DFT results

## Fe2CdO4 (I41/amd, tetragonal), +3% shear deformation between [110] and [001]
PBEsol results
net moment: 0.00 μB per atom

## VMgPI (P4/mmm, tetragonal)
PBE results
largest spin moment on one atom: 2.556 μB